Compound & Case & Method & Remark & Result \\
\hline
amorphous Al2O3 with 7.2 F atoms/nm² & F atom (bonded to W, and to Al of the surface; one of 3 alike) of intact adsorbed WF6, coverage 0.90 per nm² & HSE06 ΔSCF on r²SCAN+rVV10 geometries & not checked against measurements; one small patch, and a learned potential made the glass; the surface is metastable, as it has a lower form; a bond of the surface opens & F 1s XPS chemical shift referenced to the F atom bonded to W in the free WF6 molecule -0.80 eV \\
gas-phase dissociation ZnEt2(AsH3)⁺ → ZnEt(AsH3) + C2H5⁺ & - & ωB97M-V//ωB97X-D3(BJ) & not checked against measurements & fragmentation energy at 0 K 3.26 eV \\